Computed values

Q: What does RPBE give for interstitial F at the Σ3 (112)[1$\bar{1}$0] symmetric tilt grain boundary in fluorite CoSi$_{2}$ (area per solute atom of 1.04 nm²) (remark: not checked against measurements)?
A: The segregation energy from its most stable form, which pushes one Co off its site into an interstice, in bulk CoSi2 (negative if bound) (most stable site) is -1.31 eV.